Calculated properties

bilayer of BiTeI (Te-Bi-I from the bottom) midway between AbC AbC and AbC BcA stacking, bottom-up stacking notation, uppercase anions | rev-vdW-DF2 (remark: not checked against measurements; sensitive to the choice of valence shells) | interlayer sliding energy measured from the AbC AbC registry: 26.89 meV per unit cell | interlayer spacing d (between the facing atomic planes): 3.358 angstrom
SnSSe/SnS2 heterobilayer (SnSSe on top, Se-Sn-S from the bottom) with the top layer slid 1/6 of the long cell diagonal from AbC CaB stacking, sites lettered from the bottom, anions upper-case, strained to a shared lattice, AbC AbC at 1/3 | r2SCAN+rVV10 (remark: not checked against measurements) | interlayer sliding energy measured from the AbC AbC registry: 47.82 meV per unit cell | interlayer spacing d (between the facing atomic planes): 3.538 angstrom | potential step ΔV (upper minus lower vacuum): -294.0 mV
HfSSe (Se-Hf-S from the bottom) on HfSe2 bilayer midway between AbC AbC and AbC BcA stacking, sites labeled bottom to top, uppercase for anions and lowercase for cations, strained to the same lattice parameter | optB86b-vdW (remark: not checked against measurements; sensitive to the choice of valence shells) | interlayer sliding energy measured from the AbC AbC registry: 29.98 meV per unit cell | interlayer spacing d (between the facing atomic planes): 3.205 angstrom